{"formula": "ordered W0.5Mo0.5Mn2", "sg": "#216", "xc": "DFT (r2SCAN)", "remark": "The state that began with all its spins parallel has moments of quite other sizes, and lies 139 meV per spin above this order in r2SCAN, which is far less than in the model. So its spins don't follow the model, and none of these values can be relied on", "Curie–Weiss temperature [K]": -2540}